DFT results

crystal & symmetry & theory & remark & Cs$_{2}$GeF$_{2}$Cl$_{4}$–Cs$_{2}$GeF$_{2}$Br$_{4}$ mixing energy (I4/mmm endmembers as reference) [meV/atom] \\
\hline
Cs$_{2}$GeF$_{2}$BrCl$_{3}$ & Fmm2, orthorhombic & r2SCAN & doubtful: the cell and its end members may not have kept one structure & 2.243 \\
Cs2GeF2Br3Cl & Fmm2 & AM05 & doubtful: it includes the strain energy of another functional's geometry & 1.727 \\